AlNb3O9 (C2/c) by derived from G₀W₀@HSE06 -> band gap increase from HSE06 to G0W0 1.26 eV
HoTa7O19 (P-6c2) by derived from G₀W₀@HSE06 (remark: 4f levels left out) -> band gap increase from HSE06 to G0W0 0.66 eV
anti-Ruddlesden-Popper Sr4Sb2O (I4/mmm) by derived from G₀W₀@HSE06 -> band gap increase from HSE06 to G0W0 0.59 eV
Sr2Sc2O5 (C2/m) by derived from G₀W₀@HSE06 -> band gap increase from HSE06 to G0W0 1.01 eV